DFT results

| crystal | symmetry | method | result |
|---|---|---|---|
| Ti₃Ru₄Si | R3̄m | r²SCAN | elongation of the Wulff shape 1; flatness of the equilibrium crystal shape 1; Wulff-averaged surface energy 2.86 J/m²; 5 nm particle formation energy -0.582 eV per atom; sphericity of the Wulff shape 0.96 |
| ZrBi | Cmcm | r²SCAN | elongation of the Wulff shape 1.07; flatness of the equilibrium crystal shape 1.276; fraction of the Wulff shape covered by the predominant {hkl} family 31 %; Wulff-averaged surface energy 0.91 J/m²; 5 nm particle formation energy -0.289 eV per atom; sphericity of the Wulff shape 0.91 |
| Cu₂SBr | I4̄2d | r²SCAN | elongation of the Wulff shape 1.08; flatness of the equilibrium crystal shape 1; fraction of the Wulff shape covered by the predominant {hkl} family 30 %; Wulff-averaged surface energy 0.36 J/m²; 5 nm particle formation energy -0.289 eV per atom; sphericity of the Wulff shape 0.96 |
| orthorhombic LaTiO₃ | Pnma | r2SCAN+rVV10 | elongation of the Wulff shape 1.01; flatness of the equilibrium crystal shape 1.012; Wulff-averaged surface energy 1.47 J/m²; 5 nm particle formation energy -3.446 eV per atom; sphericity of the Wulff shape 0.94 |
| perovskite SrIrO3 | Pnma | r²SCAN | elongation of the Wulff shape 1.16; flatness of the equilibrium crystal shape 1.06; fraction of the Wulff shape covered by the predominant {hkl} family 28 %; Wulff-averaged surface energy 1.16 J/m²; 5 nm particle formation energy -1.683 eV per atom; sphericity of the Wulff shape 0.95 |
| ScTi₂N₂ | Immm | r²SCAN | elongation of the Wulff shape 1.16; flatness of the equilibrium crystal shape 1.01; fraction of the Wulff shape covered by the predominant {hkl} family 62 %; Wulff-averaged surface energy 1.72 J/m²; 5 nm particle formation energy -1.506 eV per atom; sphericity of the Wulff shape 0.83 |
| La₂Ni₃ | Cmce | r2SCAN+rVV10 | elongation of the Wulff shape 1.01; flatness of the equilibrium crystal shape 1.254; fraction of the Wulff shape covered by the predominant {hkl} family 22 %; Wulff-averaged surface energy 1.24 J/m²; 5 nm particle formation energy -0.087 eV per atom; sphericity of the Wulff shape 0.96 |
| VCo₂B₄ | Immm | r²SCAN | elongation of the Wulff shape 1.04; flatness of the equilibrium crystal shape 1.013; Wulff-averaged surface energy 2.67 J/m²; 5 nm particle formation energy -0.342 eV per atom; sphericity of the Wulff shape 0.90 |
| PdTl₂As | R3m | r²SCAN | elongation of the Wulff shape 1; flatness of the equilibrium crystal shape 3.86; fraction of the Wulff shape covered by the predominant {hkl} family 64 %; Wulff-averaged surface energy 0.266 J/m²; 5 nm particle formation energy -0.110 eV per atom |
| orthorhombic Ca₂Si | - | r2SCAN+rVV10 | elongation of the Wulff shape 1.02; flatness of the equilibrium crystal shape 1.02; fraction of the Wulff shape covered by the predominant {hkl} family 15 %; Wulff-averaged surface energy 0.916 J/m²; 5 nm particle formation energy -0.361 eV per atom; sphericity of the Wulff shape 0.96 |
| HfTi7N8 | Fm-3m | r²SCAN | elongation of the Wulff shape 1; flatness of the equilibrium crystal shape 1; Wulff-averaged surface energy 1.489 J/m²; 5 nm particle formation energy -1.797 eV per atom |
| Zn2WO4 | C2/c | r2SCAN+U | elongation of the Wulff shape 2.06; flatness of the equilibrium crystal shape 1.44; fraction of the Wulff shape covered by the predominant {hkl} family 38 %; Wulff-averaged surface energy 0.44 J/m²; 5 nm particle formation energy -1.658 eV per atom; sphericity of the Wulff shape 0.82 |